Calculated properties

Calculations on Ba₃TeO₆ (I4₁/a) with r²SCAN+rVV10 yield a calculated density of 6.48 g cm⁻³, an E_hull (compound itself excluded from the hull) of -142 meV per atom and a cohesive energy (E_coh) of 5.21 eV atom⁻¹. Calculations on La2Si2As2P3H (P21) (temperature: 300) with r2SCAN yield a c-axis lattice thermal conductivity at room temperature from the Boltzmann transport equation with r2SCAN of 2.32 W/(m·K).